Simulation summary

Within DFT-r2SCAN, trigonal Si<sub>16</sub>C<sub>17</sub> (P31m) is found to have a shear modulus G of 205 GPa and a Young's modulus of 474 GPa. tetragonal PdCdAs (I4/mmm) was studied in DFT-r2SCAN, where its shear modulus G equals 26.3 GPa and its Young's modulus equals 72.3 GPa.